DFT results

a single Mo adatom on W(211) by transition-state theory on RPBE with PBEsol's prefactor (remark: the same calculation in r2SCAN+rVV10 missed its lab check on barriers; the prefactor is assumed, and may be tenfold off) → exchange rate per path with a surface atom at 25 °C 6.4e-19 s⁻¹, exchange rate per path with a surface atom at 100 °C 9.2e-13 s⁻¹, exchange rate per path with a surface atom at 250 °C 9.8e-06 s⁻¹, exchange rate per path with a surface atom at 400 °C 0.076 s⁻¹
Ru_1 on Cu(100) by transition-state theory on RPBE with r2SCAN+rVV10's prefactor (remark: the same calculation in r2SCAN+rVV10 missed its lab check on barriers; the prefactor is assumed, and may be tenfold off) → exchange rate per path with a surface atom at 25 °C 250 s⁻¹, exchange rate per path with a surface atom at 100 °C 28000 s⁻¹, exchange rate per path with a surface atom at 250 °C 6.1e+06 s⁻¹, exchange rate per path with a surface atom at 400 °C 1.2e+08 s⁻¹
adsorbed Cu monomer on a pseudomorphic Ag double layer on Mo(110) by transition-state theory on r2SCAN+rVV10 (remark: not checked against measurements; a lower route may have been missed; the added element's arrangement is assumed; the prefactor is assumed, and may be tenfold off) → exchange rate per path with a surface atom at 25 °C 0.83 s⁻¹, exchange rate per path with a surface atom at 100 °C 280 s⁻¹, exchange rate per path with a surface atom at 250 °C 210000 s⁻¹, exchange rate per path with a surface atom at 400 °C 8.3e+06 s⁻¹
single Co adatom on fcc Co(100) by transition-state theory on RPBE (remark: the same calculation in r2SCAN+rVV10 missed its lab check on barriers; the prefactor is assumed, and may be tenfold off) → exchange rate per path with a surface atom at 25 °C 0.00012 s⁻¹, exchange rate per path with a surface atom at 100 °C 0.25 s⁻¹, exchange rate per path with a surface atom at 250 °C 1500 s⁻¹, exchange rate per path with a surface atom at 400 °C 180000 s⁻¹
single Ir adatom on Ir(111) with 25% of the surface-layer atoms replaced by Au by transition-state theory on r2SCAN+rVV10 (remark: not checked against measurements; the added element's arrangement is assumed; the prefactor is assumed, and may be tenfold off) → exchange rate per path with a surface atom at 25 °C 3.7e-11 s⁻¹, exchange rate per path with a surface atom at 100 °C 1.5e-06 s⁻¹, exchange rate per path with a surface atom at 250 °C 0.25 s⁻¹, exchange rate per path with a surface atom at 400 °C 200 s⁻¹
lone Mo adatom on the Cr-alloyed Ta(110) surface, with Cr in 25% of top-layer sites by transition-state theory on PBEsol (remark: not checked against measurements; the added element's arrangement is assumed; the prefactor is assumed, and may be tenfold off) → exchange rate per path with a surface atom at 25 °C 31 s⁻¹, exchange rate per path with a surface atom at 100 °C 4800 s⁻¹, exchange rate per path with a surface atom at 250 °C 1.5e+06 s⁻¹, exchange rate per path with a surface atom at 400 °C 3.6e+07 s⁻¹
lone Co adatom on the Si-alloyed Ru(0001) surface, with Si in 25% of top-layer sites by transition-state theory on PBEsol (remark: not checked against measurements; the added element's arrangement is assumed; the prefactor is assumed, and may be tenfold off) → exchange rate per path with a surface atom at 25 °C 300 s⁻¹, exchange rate per path with a surface atom at 100 °C 34000 s⁻¹, exchange rate per path with a surface atom at 250 °C 7.5e+06 s⁻¹, exchange rate per path with a surface atom at 400 °C 1.5e+08 s⁻¹
a single Cu adatom on Pd(100) by transition-state theory on RPBE with PBEsol's prefactor (remark: the same calculation in r2SCAN+rVV10 missed its lab check on barriers; the slab's magnetism may be an artefact; the prefactor is assumed, and may be tenfold off) → exchange rate per path with a surface atom at 25 °C 0.66 s⁻¹, exchange rate per path with a surface atom at 100 °C 240 s⁻¹, exchange rate per path with a surface atom at 250 °C 200000 s⁻¹, exchange rate per path with a surface atom at 400 °C 8.5e+06 s⁻¹